Simulation summary

According to PBEsol, tetragonal tin zirconium oxide Sn2Zr2O in P4/mmm has a density of states within about 0.2 eV of the Fermi level of 0.727 states/eV per atom. At the GAM level, tetragonal lead mercury sulfide PbHg4S5 in I4/mmm shows a density of states within about 0.2 eV of the Fermi level of 0.286 states/eV per atom.